formula, space group, case, theory, remark, result, measured
(010)-oriented ordered Ge0.75Si0.25 surface, Imm2, "H-passivated thin film, t = 6.5 Å", HSE06@PBE, -, ionization energy 4.80 eV, -
α-quartz SiO2, P3121, "(0001) surface, 11.0 Å film", SevenNet-0 (machine-learned potential), -, surface energy 2.20 J/m2, "SiO2 (quartz, P3121): mean surface energy 0.78 J/m² (powder)"
(110)-oriented AlN surface, F-43m, 9.3 Å thick layer, r2SCAN, -, ionization energy 5.84 eV, "AlN (P63mc): ionisation energy 9.5 eV (air-exposed epitaxial film, unchanged after sputter and anneal, synchrotron ARUPS)"
ordered Sn0.25Si0.75, P-4m2, -, HSE06@PBE, -, calculated widest gap near the Fermi level 0.718 eV; calculated gap between filled and empty levels 0.718 eV, -
(11-20)-oriented δ-WN surface, -, 8.5 Å thick layer, PBEsol, -, density of states within about 0.2 eV of the Fermi level 0.531 states/eV per atom, -
Y2InCu, P4/mmm, "neutral Cu-on-In antisite, 32-atom cell", r2SCAN, -, density of states within about 0.4 eV of the Fermi level 0.724 states/eV per atom, -
L11 PtAg, R-3m, "(11-20) surface, 6.9 Å film", EAM (force field), -, surface energy 1.84 J/m2, -
Al3Ga2P3As2, Cm, "neutral Ga monovacancy (next to 2 As and 2 P), simulation box of 30 atoms", PBE, "doubtful: the moment doesn't fit the electron count, so bands are partly filled on this k-mesh", net spin moment of the cell 1.37 μB; largest spin moment on one atom 0.192 μB, -